one F atom replacing one O atom in a-InGaZnO4 at a reduced density of 5.53 g/cm³, original O-site coordination: 1 Ga + 3 In at 1.87, 2.11, 2.24 and 2.42 Å, respectively / HISS (remark: a learned potential made the glass; not checked against measurements; one site in one model; includes a lasting rearrangement of the glass) / reaction energy of filling the O vacancy (negative if favourable) (from ½F2, charge 0 when empty and +1 when filled, Fermi level at the conduction band minimum): -4.44 eV / reaction energy of filling the O vacancy (negative if favourable) (from ½F2, charge +2 when empty and +1 when filled, Fermi level at the conduction band minimum): -5.42 eV